First-principles data

| compound | space group | functional | bulk modulus [GPa] |
|---|---|---|---|
| sulvanite Cu3NbS4 | P-43m | r2SCAN+rVV10 | 46 |
| hafnon (HfO4Si) | - | r2SCAN+U | 237 |